| compound | symmetry | system | theory | remark | result |
|---|---|---|---|---|---|
| La2FeSnO6 | R-3 | - | PBEsol+DMFT | not the ground state | max. long-lived d moment (PM state) 3.826 μ_B; max. instantaneous d moment 3.853 μ_B |
| aluminum antimonide(100) surface | #136 | 11.2 Å thick | r2SCAN+D3(BJ) | - | surface energy 0.5 J m-2 |
| BaRh₂In(101̄0) surface | #166 | 8.0 Å thick | PET-OMat-S (machine-learned potential) | - | surface energy 1.0 J m-2 |
| Hf₄CuP | #124 | - | r2SCAN+SOC | - | DOS within ~0.4 eV of EF 0.772 states/eV per atom |